First-principles data

1. R-type 2L-BN in a sliding-induced stacking transition from Ab Bc to Ab Ca, vertical pressure Pz = 0.5 GPa, site labels in bottom-up order, uppercase anions: LDA (remark: not checked against measurements) shear domain wall energy γDW from the Frenkel-Kontorova model 0.807 eV/nm, energy per unit length of a tensile strain soliton (FK model) 1.306 eV/nm, Frenkel–Kontorova soliton width for a tensile wall 9.75 nm
2. stack of two identically oriented MoS2 monolayers gliding from the AbA BcB to the AbA CaC arrangement, vertical pressure Pz = 0.5 GPa, site labels in bottom-up order, uppercase anions: rev-vdW-DF2 (remark: not checked against measurements; sensitive to the choice of valence shells) shear domain wall energy γDW from the Frenkel-Kontorova model 1.050 eV/nm, energy per unit length of a tensile strain soliton (FK model) 1.696 eV/nm, Frenkel–Kontorova soliton width for a tensile wall 5.67 nm
3. stack of two identically oriented WS2 monolayers gliding from the AbA BcB to the AbA CaC arrangement, vertical pressure Pz = 1 GPa, site labels in bottom-up order, uppercase anions: LDA (remark: not checked against measurements) shear domain wall energy γDW from the Frenkel-Kontorova model 1.302 eV/nm, energy per unit length of a tensile strain soliton (FK model) 2.063 eV/nm, Frenkel–Kontorova soliton width for a tensile wall 5.26 nm
4. bilayer α-In2Se3 (tetrahedral sides facing away from each other) sliding from AbBcA BaCcB to AbBcA CbAaC stacking, -1% in-plane biaxial strain, sites labeled bottom to top, uppercase for anions and lowercase for cations: optB86b-vdW (remark: not checked against measurements; a layer's own planes slip at some shifts, so it may keep its form only by symmetry; sensitive to the choice of valence shells) shear domain wall energy γDW from the Frenkel-Kontorova model 0.663 eV/nm, energy per unit length of a tensile strain soliton (FK model) 1.235 eV/nm, Frenkel–Kontorova soliton width for a tensile wall 6.07 nm
5. 2L H-MoTe2 (parallel, AbA BcB → AbA CaC sliding), -2% in-plane biaxial strain, sites labeled bottom to top, uppercase for anions and lowercase for cations: optB86b-vdW (remark: not checked against measurements; sensitive to the choice of valence shells) shear domain wall energy γDW from the Frenkel-Kontorova model 0.940 eV/nm, energy per unit length of a tensile strain soliton (FK model) 1.493 eV/nm, Frenkel–Kontorova soliton width for a tensile wall 5.82 nm
6. antiparallel bilayer SnSe2 sliding from AbC AcB to AbC BaC stacking, vertical pressure Pz = 4 GPa, site labels in bottom-up order, uppercase anions: LDA (remark: not checked against measurements) shear domain wall energy γDW from the Frenkel-Kontorova model 1.368 eV/nm, energy per unit length of a tensile strain soliton (FK model) 2.235 eV/nm, Frenkel–Kontorova soliton width for a tensile wall 2.87 nm
7. an antiparallel bilayer of HfSe2 sliding from AbC AcB to AbC BaC stacking, under a vertical pressure of 2 GPa, sites lettered from the bottom, anions in capitals: LDA (remark: not checked against measurements) shear domain wall energy γDW from the Frenkel-Kontorova model 0.889 eV/nm, energy per unit length of a tensile strain soliton (FK model) 1.393 eV/nm, Frenkel–Kontorova soliton width for a tensile wall 5.08 nm
8. antiparallel bilayer PtS2 sliding from AbC AcB to AbC BaC stacking, +2% in-plane biaxial strain, sites labeled bottom to top, uppercase for anions and lowercase for cations: r2SCAN+rVV10 (remark: not checked against measurements) shear domain wall energy γDW from the Frenkel-Kontorova model 0.975 eV/nm, energy per unit length of a tensile strain soliton (FK model) 1.566 eV/nm, Frenkel–Kontorova soliton width for a tensile wall 5.22 nm